Simulation summary

We ran r2SCAN on a (100)-oriented surface of GdCuO3 (Pnma, No. 62) (film 9.4 angstroms in thickness) and found that its highest spin moment of any atom is 6.931 μ_B.

When ordered Al0.25Ga0.75O (C2, No. 5) is calculated with PBEsol, the average nearest-neighbor distance around Ga (CN = 4) is 2.037 Å and the average nearest-neighbor distance around Al (CN = 4) is 1.894 Å.

When La2IrRhAu (Pm, No. 6) is calculated with BLYP, the N(E) within ~0.4 eV of EF is 0.628 states/eV per atom.

We ran MACE-MPA-0 (machine-learned potential) on the neutral palladium vacancy in UPdSn (P63/mmc, No. 194) (36-atom cell, chemical potentials of the pure elements) and found that its formation energy is 1.79 eV.

When the neutral indium vacancy (site 1 of 4) in BaMg4In8 (C2/m, No. 12) (26-atom cell, chemical potentials of the pure elements) is calculated with HSE06 (remark: doubtful: it includes the strain energy of another functional's geometry), the formation energy is 0.86 eV.

We ran HSE06 on Y2SiS (I41/amd, No. 141) and found that its N(E) within ~0.2 eV of EF is 0.124 states/eV per atom.

When ordered SnSSe0.5Te0.5 (Pm, No. 6) is calculated with HSE06+D3(BJ), the calculated E_gap is 0.47 eV.

We ran PET-OMat-S (machine-learned potential) on a (110)-oriented surface of ZrAgZn2 (Fm-3m, No. 225) (film 11.3 angstroms in thickness) and found that its γ_surf is 1.18 J/m2.

When a (010)-oriented surface of TaVGe (Pnma, No. 62) (film 5.1 angstroms in thickness) is calculated with r²SCAN+D3(BJ)-ATM, the total magnetic moment per atom is 0.49 μ_B/atom.

We ran SG4 on MoNiAs (P-62m, No. 189) and found that its N(E) within ~0.4 eV of EF is 0.721 states/eV per atom.

We ran r2SCAN on neutral antisite mercury on the zinc sublattice (site 2 of 5) in ordered Hg0.375Zn0.625S (Pm, No. 6) (32-atom cell, chemical potentials of the pure elements) and found that its formation energy is 1.50 eV.

When a (10-11)-oriented surface of Sr4In2Ga (R-3m, No. 166) (film 14.3 angstroms in thickness) is calculated with BEEF-vdW, the vacuum work function is 3.02 eV.

When chlorine incorporated on the oxygen sublattice in La5B2N4O2 (P-1, No. 2) (1 in every 4 substituted) is calculated with vdW-DF-C09 (remark: doubtful: it includes the strain energy of another functional's geometry), the substitution energy is 3.03 eV.

We ran r2SCAN on nadorite (PbSbO2Cl) and found that its calculated E_gap is 2.36 eV.

When neutral antisite lead on the bromine sublattice (next to 3 Pb) in a sheet of CaPb2Br6 (27-atom host supercell) is calculated with r²SCAN+rVV10 (remark: doubtful), the ionization potential is 5.48 eV.

We ran HSE06 on AgAu11Zn6Ga12 (P31m, No. 157) and found that its N(E) within ~0.4 eV of EF is 0.314 states/eV per atom.